DFT results

According to r2SCAN meta-GGA, AlScN2 (110) (#123) (6.5 Å film) has an electron affinity of 2.1 eV. At the LDA+SOC level, Ga2PAs (11-20) (#156) (7.8 Å film) shows an electron affinity of 4.1 eV.